indium sulfide In2S [C2/m] by PBEsol -> DOS near EF (about ±0.2 eV) 0.221 states/eV per atom
intermetallic SrYPt2 [Amm2] by HSE06 -> DOS near EF (about ±0.2 eV) 0.387 states/eV per atom, avg. Fermi velocity vF 5.686 10⁵ m/s
niobium oxide NbO [Pm-3m], uniaxial strain ε = +0.5% along [111] by PBEsol -> DOS near EF (about ±0.2 eV) 0.375 states/eV per atom, E(ε) − E(0) 0.287 meV per atom, axial stress under uniaxial loading (tensile positive) 1.497 GPa
tungsten aluminum oxide WAlO4 [Cmmm], (001) biaxial strain, ε = +2% by HSE06 -> DOS near EF (about ±0.2 eV) 0.056 states/eV per atom, E(ε) − E(0) 12.87 meV per atom, avg. in-plane stress (+ = tension) 10.20 GPa